First-principles data

Compound & Symmetry & Functional & Result \\
\hline
CaRh2 & Fd-3m, No. 227 & DFT-r2SCAN & mean Bader charge on calcium atoms 1.34 e; mean Bader charge on rhodium atoms -0.67 e \\
AgPS3 & P4_2/mnm, No. 136 & r²SCAN+rVV10 & mean Bader charge on silver atoms 0.45 e; mean Bader charge on phosphorus atoms 1.57 e; mean Bader charge on sulfur atoms -0.67 e \\
LaMg4Zn & P-62m, No. 189 & DFT-r2SCAN & mean Bader charge on lanthanum atoms 0.98 e; mean Bader charge on magnesium atoms 0.46 e; mean Bader charge on zinc atoms -2.81 e \\
CsMoH2Br8 & P-1, No. 2 & r²SCAN+U+rVV10 & mean Bader charge on cesium atoms 0.86 e; mean Bader charge on molybdenum atoms 1.82 e; mean Bader charge on hydrogen atoms 0.21 e; mean Bader charge on bromine atoms -0.39 e \\
Ba2CaCu2 & P4/mbm, No. 127 & DFT-r2SCAN & mean Bader charge on barium atoms 0.94 e; mean Bader charge on calcium atoms 0.61 e; mean Bader charge on copper atoms -1.25 e \\
Ca4InO5 & I4/m, No. 87 & DFT-r2SCAN & mean Bader charge on calcium atoms 1.54 e; mean Bader charge on indium atoms 1.19 e; mean Bader charge on oxygen atoms -1.47 e \\
La2MgZn4Ga3 & P-4m2, No. 115 & DFT-r2SCAN & mean Bader charge on lanthanum atoms 1.45 e; mean Bader charge on magnesium atoms 1.43 e; mean Bader charge on zinc atoms -0.61 e; mean Bader charge on gallium atoms -0.63 e \\
Li2CaThS4 & P2/m, No. 10 & DFT-r2SCAN & mean Bader charge on lithium atoms 0.91 e; mean Bader charge on calcium atoms 1.51 e; mean Bader charge on thorium atoms 2.35 e; mean Bader charge on sulfur atoms -1.42 e \\